Calculated properties

We ran LDA on PbMg2Se2Te (P3m1) and found that its volume is 23.9 Å³/atom.
When C3F5AuClN (P21/m) is calculated with rVV10, the energy of formation is -0.96 eV/atom.